Simulation summary

FeNiPd$_6$ in P4/mmm, #123 / r2SCAN / saturation magnetization: 0.66 T / degree of spin polarisation at the Fermi energy: -61 %
AgAuGa$_2$S$_4$ in I$\bar{4}$, #82 / r2SCAN / m$_e$*: 0.15 m₀
ordered NaBr$_{0.2}$Cl$_{0.8}$ in R$\bar{3}$m, #166 / r2SCAN shifted to the HSE06 gap / direct absorption onset at α = 1 μm⁻¹: 5.79 eV / calculated onset energy in excess of the band gap E$_g$: 0.26 eV / direct absorption onset at α = 10 μm⁻¹: 6.92 eV / α$_{direct}$ at λ = 589 nm: 0.00 per μm / ideal PCE at 0.5 μm absorber thickness (direct transitions only): 0.0 %
YCuAg in P2$_1$/c, #14 / r2SCAN / ε$_1$ at 633 nm: -9.3 / imaginary permittivity ε″ at 633 nm: 14
Ca$_3$Au$_2$Ga$_9$ in Immm, #71 / r2SCAN / Ca 3d PDOS at E$_F$ (states/eV/Ca atom): 0.24 / Au 5d PDOS at E$_F$ (states/eV/Au atom): 0.077 / Ga 4s PDOS at E$_F$ (states/eV/Ga atom): 0.062 / Ga 4p PDOS at E$_F$ (states/eV/Ga atom): 0.17
Sr2PtIn in Amm2 / r2SCAN / Sr 4d PDOS at E$_F$ (states/eV/Sr atom): 0.53 / Pt 5d PDOS at E$_F$ (states/eV/Pt atom): 0.22 / In 5s PDOS at E$_F$ (states/eV/In atom): 0.038 / In 5p PDOS at E$_F$ (states/eV/In atom): 0.77
Rb$_2$KBi$_2$Cl$_9$ in P321, #150 / r2SCAN+rVV10 / theoretical density: 3.50 g/cc
K$_2$CaPbBr$_6$ in P2$_1$/c, #14 / r2SCAN+rVV10 / average Bader charge of K: 0.85 e / average Bader charge of Ca: 1.56 e / average Bader charge of Pb: 1.21 e / average Bader charge of Br: -0.75 e
Eu$_2$O$_2$Te in I4/mmm, #139 / r2SCAN / ε$_1$ at 633 nm: 1.9 / imaginary permittivity ε″ at 633 nm: 0.42
Y2IrCu2 in C2/c / r2SCAN / plasma frequency ω$_p$: 2.72 eV / Fermi velocity v$_F$ (rms): 3.36 ×10⁵ m/s / product of electrical resistivity ρ and carrier mean free path λ: 24.5 ×10⁻¹⁶ Ω m² / lowest plasma frequency ω$_p$: 2.15 eV / largest principal plasma frequency: 3.23 eV / ρ × λ (best axis): 18.0 ×10⁻¹⁶ Ω m²
TaV$_2$Ru$_3$ in P4/mmm, #123 / r2SCAN / average Bader charge of Ta: 0.99 e / average Bader charge of V: 1.15 e / average Bader charge of Ru: -1.09 e
SmBiO$_2$Br$_2$ in P4mm, #99 / r2SCAN+rVV10 shifted to the HSE06 gap / n$_∞$: 2.27 / optical dielectric constant: 5.15 / real refractive index (589 nm): 2.35 / long-wavelength birefringence: 0.118 / birefringence at 589 nm: 0.131 / V-number: 21